First-principles data

Task: estimate the r²SCAN with semicore states result for a Ga atom (bonded to 5 O at 1.86 to 2.06 Å) in a-In–Ga–Zn–O with cation ratio In:Ga:Zn = 1:4:1 (defect-free, quenched sample 6) (remark: such values missed their lab check; a learned potential made the glass).
Answer: ⁷¹Ga quadrupole coupling constant (C_Q) -16.7 MHz

Task: estimate the LAK on r²SCAN geometries result for a Ga atom (bonded to 4 O; 3.26 Å from the defect) at an O vacancy holding one H (charge -1; as H on metal; the missing O was bonded to 1 In and 2 Ga; nearest metals In at 1.8 Å, Ga at 2.0 Å, Ga at 2.2 Å, Ga at 3.3 Å and Ga at 3.5 Å) in amorphous In-Ga-O with In:Ga = 1:5 (remark: such values missed their lab check; a learned potential made the glass; metals trap two of the electrons, and in HSE06 such forms are almost never as stable as charge +1).
Answer: ⁷¹Ga quadrupole coupling constant (C_Q) -19.7 MHz

Q: What does LAK on r²SCAN geometries give for a Ga atom (bonded to 4 O at 1.82 to 1.97 Å) in a-In–Ga–Zn–O with cation ratio In:Ga:Zn = 5:1:6 (defect-free, quenched sample 6) (remark: such values missed their lab check; a learned potential made the glass)?
A: The ⁷¹Ga quadrupole coupling constant (C_Q) is 25.4 MHz.

Q: What does DFT (r2SCAN) give for a Ga atom (bonded to 4 O; 3.30 Å from the defect) at interstitial H (charge -1; as H on metal; nearest metals Zn at 1.6 Å, Zn at 1.7 Å, Zn at 2.8 Å, Zn at 3.1 Å and Zn at 3.2 Å) in amorphous Ga-Zn-O with Ga:Zn = 1:5 (remark: such values missed their lab check; a learned potential made the glass; usually not the lowest form at this charge; includes a lasting rearrangement of the glass)?
A: The ⁷¹Ga quadrupole coupling constant (C_Q) is 12.4 MHz and the electric field gradient asymmetry parameter is 0.71.